First-principles data

compound & symmetry & case & theory & E − E(Cm order, 56% unlike pairs) [meV atom⁻¹] \\
\hline
MgZnO₂ & Cm, No. 8 & ordered, space group Cm, 44% unlike pairs & GGA-PBEsol & 1.304 \\